Simulation summary

Q: What does LDA give for Hf3Pt (#223)?
A: The formation energy is -0.6 eV/atom.

Q: What does LDA give for NbMn2Te6 (#12) (remark: doubtful: it includes the strain energy of another functional's geometry)?
A: The formation energy is -0.2 eV/atom.

Q: What does r2SCAN give for YSc2BN4 (#47)?
A: The formation energy is -1.1 eV/atom.

Task: estimate the rVV10 result for C3H10Cl2N2O4 (P-1).
Answer: formation energy -0.2 eV/atom

Q: What does MS1 give for U2Zr (P6/mmm)?
A: The formation energy is 0.2 eV/atom.

Q: What does PBEsol give for La2NiSn (#62)?
A: The formation energy is -0.6 eV/atom.

Q: What does BEEF-vdW give for SrAs4O6Br2 (#139)?
A: The formation energy is -1.2 eV/atom.

Task: estimate the PET-MAD-S 1.6 (machine-learned potential) result for Mg2PbCl6 (P-31m).
Answer: formation energy -1.9 eV/atom